Computed values

crystal  space group  system  theory  remark  result
VCr₅  Cmmm  -  PET-OMat-S (machine-learned potential)  -  lowest optical phonon at the zone centre (negative if imaginary) 181.4 cm⁻¹
Y₄Ta₃NbO₁₆  C2  -  MACE-MPA-0 (machine-learned potential)  -  lowest optical phonon at the zone centre (negative if imaginary) 85.46 cm⁻¹
GeSc2S4  I-4m2  -  PET-OMAD-S (machine-learned potential)  -  lowest optical phonon at the zone centre (negative if imaginary) 59.49 cm⁻¹
FeNiAs  P6̄2m  -  MACE-MPA-0 (machine-learned potential)  not the ground state  lowest optical phonon at the zone centre (negative if imaginary) 91.92 cm⁻¹
TaNb₂VN₄  Pmm2  +2% biaxial strain parallel to (001)  GGA-PBEsol  -  lowest optical phonon at the zone centre (negative if imaginary) 174.6 cm⁻¹
Ag₂Zn₃Ga₃  R32  -  PET-OMat-S (machine-learned potential)  -  lowest optical phonon at the zone centre (negative if imaginary) 52.29 cm⁻¹
IrRu₇  Fm3̄m  -  MACE-MPA-0 (machine-learned potential)  -  lowest optical phonon at the zone centre (negative if imaginary) 84.36 cm⁻¹
C15 CaPt2  Fd-3m  -  MACE-MPA-0 (machine-learned potential)  -  lowest optical phonon at the zone centre (negative if imaginary) 72.18 cm⁻¹
MgNa2SnS4  I-4  -  GGA-PBEsol  -  lowest optical phonon at the zone centre (negative if imaginary) 88.05 cm⁻¹; mean electronic relative permittivity 4.329; long-wavelength refractive index (mean over directions) 2.081; birefringence (extraordinary less ordinary index) 0.007
NbVN  P4/nmm  -  BEEF-vdW  -  lowest optical phonon at the zone centre (negative if imaginary) 138.7 cm⁻¹
LuIn₂  P6/mmm  -  MACE-MPA-0 (machine-learned potential)  -  lowest optical phonon at the zone centre (negative if imaginary) 18.52 cm⁻¹
C40 CrSi₂  -  +1% axial strain along [0001] at fixed cross-section  SevenNet-l3i5 (machine-learned potential)  -  lowest optical phonon at the zone centre (negative if imaginary) 124.9 cm⁻¹